Calculated properties

r2SCAN gives hexagonal YH3O3(0001) (slab thickness = 5.2 Å) a computed minimum direct band gap of 4.527 eV.
PBEsol predicts that LaZnSi [F222, no. 22] has a density of electronic states g(E) within roughly 0.4 eV on either side of the Fermi level of 0.551 states/eV per atom, a G_VRH of 59.15 GPa, a modulus of elasticity (Hill average) of 143.4 GPa, a Poisson's ratio (Hill) of 0.212, a polycrystalline longitudinal sound velocity of 5.206 km s⁻¹ and a transverse sound velocity vt of the polycrystalline aggregate of 3.148 km s⁻¹.
PBEsol gives YWN2 [Pnma] a volume per atom of 11.7 Å³/atom.
TASK predicts that K2LiAg3V2O8 [P-4, no. 81] has an electron effective mass m* of 1.27 m_0.